Compound & Symmetry & Case & Method & Remark & Highest optical phonon frequency at Γ [cm-1] \\
\hline
sodium tin bromide & Cmc21 & - & rVV10 & without LO-TO splitting & 181 \\
GaAl3P3As & P3m1 & - & DFT-PBEsol & without LO-TO splitting & 450 \\
In4Al2AsSb5 & P3m1 & -1% biaxial strain in the (0001) plane & PET-OMat-S (machine-learned potential) & without LO-TO splitting & 305 \\
Mo2CSi & Imm2 & - & DFT-PBEsol & without LO-TO splitting & 545 \\
Mg2Hg3S5 & R-3m & - & PET-OMat-S (machine-learned potential) & without LO-TO splitting & 317 \\
YSc2InN4 & P4/mmm & +2% biaxial strain in the (001) plane, other dimensions held & MACE-MPA-0 (machine-learned potential) & without LO-TO splitting & 478 \\
GaAl3P2As2 & Pmm2 & - & DFT (r2SCAN) & without LO-TO splitting & 448 \\
CsZn4BiAs2 & P4/mmm & at 0.5 GPa & DFT-PBEsol & without LO-TO splitting & 210 \\
barium zincate & P3121 & - & hybrid DFT (HSE06) & without LO-TO splitting & 627 \\
BaFeAsO6 & P312 & - & MACE-MPA-0 (machine-learned potential) & not the ground state; without LO-TO splitting & 597 \\
K2CaMgP2 & P-4m2 & - & PET-MAD-S 1.6 (machine-learned potential) & without LO-TO splitting & 306 \\
NbCu3 & Pm-3m & - & DFT-PBEsol & without LO-TO splitting & 197 \\